DFT results

## TiPtFeAl (I-4m2, tetragonal)
vdW-DF-cx results
N(E) within ~0.4 eV of EF: 0.519 states/eV per atom
spin polarization near the Fermi level: 53.92 %
largest single-site spin moment (m_max): 1.083 μB

## CuAu2Ag6Sn3 (C2/m)
rev-vdW-DF2 results
N(E) within ~0.4 eV of EF: 0.303 states/eV per atom

## Mg8Cu2AlZn (P422), +1% uniaxial strain along [001], other dimensions held
LDA results
N(E) within ~0.4 eV of EF: 0.368 states/eV per atom

## BaZn2AgGa (I4mm)
PBEsol results
N(E) within ~0.4 eV of EF: 0.531 states/eV per atom
isotropic shear modulus μ (Hill approximation): 13.30 GPa
VRH-averaged elastic modulus E: 36.94 GPa
elastic stiffness coefficient c11: 100.5 GPa
elastic stiffness coefficient c12: 15.72 GPa
elastic stiffness coefficient c13: 48.27 GPa